Rb₂GeI₂Br₂ [No. 42] (gap: HSE06, wavelength: 589, thickness: 500) was studied in r²SCAN+rVV10, where its computed Kane energy E_P of the lowest direct interband transition equals 3.80 eV.
RbCuO₂ (rubidium copper oxide) [No. 63] was studied in r²SCAN, where its computed Kane energy E_P of the lowest direct interband transition equals 0.00 eV.
Al₆Sr₄O₁₂Te sodalite was studied in r²SCAN, where its computed Kane energy E_P of the lowest direct interband transition equals 3.05 eV.
Within r²SCAN, CsGaO₂ (cesium gallium oxide) [No. 122] (gap: HSE06, wavelength: 589, thickness: 500) is found to have a computed Kane energy E_P of the lowest direct interband transition of 0.62 eV.
Within r²SCAN, KCdF3 [P4/mbm] (gap: HSE06, wavelength: 589, thickness: 500) is found to have a computed Kane energy E_P of the lowest direct interband transition of 0.00 eV.
Be₇P₂Se₄ [No. 194] was studied in r²SCAN+rVV10, where its computed Kane energy E_P of the lowest direct interband transition equals 0.08 eV.
Within r²SCAN+rVV10, BCN [Imm2] is found to have a computed Kane energy E_P of the lowest direct interband transition of 1.44 eV.
Li₂CuNbS₄ (lithium copper niobium sulfide) [No. 111] was studied in r²SCAN, where its computed Kane energy E_P of the lowest direct interband transition equals 0.38 eV.
Within r²SCAN+rVV10, ordered In₀.₅Ga₀.₅Se [No. 160] is found to have a computed Kane energy E_P of the lowest direct interband transition of 2.60 eV and a computed energy of the absorption threshold above the fundamental gap of 0.33 eV.
Hf₃Ba₅Sb₂O₁₅ [No. 63] was studied in r²SCAN, where its computed Kane energy E_P of the lowest direct interband transition equals 0.01 eV.
MgBaPF [No. 129] was studied in r²SCAN, where its computed Kane energy E_P of the lowest direct interband transition equals 0.00 eV.
defect chalcopyrite cadmium aluminum selenide [No. 82] was studied in r²SCAN, where its computed Kane energy E_P of the lowest direct interband transition equals 9.87 eV.
CsBaAs (cesium barium arsenide) [No. 129] was studied in r²SCAN+rVV10, where its computed Kane energy E_P of the lowest direct interband transition equals 0.00 eV.
AlGeSe [No. 166] was studied in r²SCAN+rVV10, where its computed Kane energy E_P of the lowest direct interband transition equals 1.59 eV and its computed energy of the absorption threshold above the fundamental gap equals 0.61 eV.
Within r²SCAN+rVV10, HgCd₂Br₆ (mercury cadmium bromide) [No. 162] is found to have a computed Kane energy E_P of the lowest direct interband transition of 0.00 eV.
Within r²SCAN+D4, Li3LuBi2S6 [P-3m1] is found to have a computed Kane energy E_P of the lowest direct interband transition of 0.60 eV and a computed energy of the absorption threshold above the fundamental gap of 0.52 eV.
ZnMg₂BN₃ [No. 47] was studied in r²SCAN+rVV10, where its computed Kane energy E_P of the lowest direct interband transition equals 0.00 eV.
Cs2NiAs2 [Cmcm] was studied in r²SCAN+rVV10, where its computed Kane energy E_P of the lowest direct interband transition equals 0.02 eV.
Within r²SCAN, NaLi2H3 [Immm] (gap: HSE06, wavelength: 589, thickness: 500) is found to have a computed Kane energy E_P of the lowest direct interband transition of 2.75 eV.
Within r²SCAN, tin(II) tungstate (SnWO₄) [No. 15] is found to have a computed Kane energy E_P of the lowest direct interband transition of 2.28 eV.
Within r²SCAN, ThHfO₄ (thorium hafnium oxide) [No. 15] is found to have a computed Kane energy E_P of the lowest direct interband transition of 0.02 eV.
cubic barium metastannate was studied in r²SCAN, where its computed Kane energy E_P of the lowest direct interband transition equals 5.68 eV.
Mg₂TaN₃ (magnesium tantalum nitride) [No. 15] was studied in r²SCAN, where its computed Kane energy E_P of the lowest direct interband transition equals 0.21 eV.
Within r²SCAN+rVV10, W₄Mg₃Se₈Br₆ [No. 149] is found to have a computed Kane energy E_P of the lowest direct interband transition of 3.18 eV.
GaBaGeH [No. 156] was studied in r²SCAN, where its computed Kane energy E_P of the lowest direct interband transition equals 13.52 eV and its computed energy of the absorption threshold above the fundamental gap equals 0.05 eV.
Within r²SCAN+rVV10, Cd₂ZnTe₃ (cadmium zinc telluride) [No. 44] is found to have a computed Kane energy E_P of the lowest direct interband transition of 4.10 eV and a computed energy of the absorption threshold above the fundamental gap of 0.10 eV.
Within r²SCAN+rVV10, Na₂CuAs (sodium copper arsenide) [No. 63] (gap: HSE06, wavelength: 589, thickness: 500) is found to have a computed Kane energy E_P of the lowest direct interband transition of 0.67 eV.
Within r²SCAN, NaBaPdH3 [P63/mmc] is found to have a computed Kane energy E_P of the lowest direct interband transition of 0.00 eV and a computed energy of the absorption threshold above the fundamental gap of 0.51 eV.
Zn₃Al₄Zr₃N₁₀ (zinc aluminum zirconium nitride) [No. 160] (gap: HSE06, wavelength: 589, thickness: 500) was studied in r²SCAN, where its computed Kane energy E_P of the lowest direct interband transition equals 0.00 eV.
Within r²SCAN, SrCaBeN2 [P4/mmm] is found to have a computed Kane energy E_P of the lowest direct interband transition of 0.00 eV.
Hg₃SnF₆ (mercury tin fluoride) [No. 14] (gap: G0W0, wavelength: 589, thickness: 500) was studied in r²SCAN, where its computed Kane energy E_P of the lowest direct interband transition equals 3.33 eV.
Within r²SCAN, GeAs₂Te₄ [No. 166] is found to have a computed Kane energy E_P of the lowest direct interband transition of 5.62 eV and a computed energy of the absorption threshold above the fundamental gap of 0.18 eV.